A C atom (in a molecule with no bond to the surface; bonded to 2 H and 2 C; one of 2 alike) of intact adsorbed Ru(EtCp)2 on amorphous HfO2 with 6.7 OH groups/nm² (coverage 0.84 per nm²) was studied in HSE06 ΔSCF on r2SCAN+rVV10 geometries (remark: not checked against measurements; one small patch, and a learned potential made the glass), where its core-level C 1s binding-energy shift (relative to C bonded to 2 H and 2 C in gaseous Ru(EtCp)2) equals -0.74 eV.
A C atom (in C2H6N; bonded to 3 H and N; one of 2 alike) of the adsorbed product of the step SiMe3(NMe2) → SiMe3* + NMe2* on α-quartz SiO2(0001) with Si–O–Si bridges closing the surface and no hydroxyls (coverage 0.70 per nm²) was studied in r2SCAN+rVV10 (remark: the product may have lower forms), where its d_min(C–H) equals 1.08 angstrom, its longest C–H bond length equals 1.10 angstrom, its C–N bond length equals 1.46 angstrom and its height along the surface normal, measured from the adsorbate-free slab's topmost heavy atom equals 2.2 angstrom.
the reaction (CH3)2NNH2* → N(CH3)2* + NH2* on Mo(110) precovered with 2.3 acac per nm² (1.75 nm² cell, acac: acetylacetonate) was studied in harmonic transition-state theory on rev-vdW-DF2 (remark: this method missed its lab check on clean surfaces' barriers; the layer has a lower arrangement that the search missed; may be too fast, as any rise to the separated fragments isn't counted), where its log10(k1/s⁻¹), forward step, T = 200 °C equals 9.4, its log10(k1/s⁻¹), forward step, T = 300 °C equals 10.2 and its log10(k1/s⁻¹), forward step, T = 400 °C equals 10.7.